DFT results

* Hg5Se3Te2 (R3m): DFT (PBEsol) (remark: without LO-TO splitting) highest Γ-point phonon frequency 169 cm^-1
* Mo2Ru2CoIrSi6 (Fmm2): DFT (PBEsol) (remark: without LO-TO splitting) highest Γ-point phonon frequency 378 cm^-1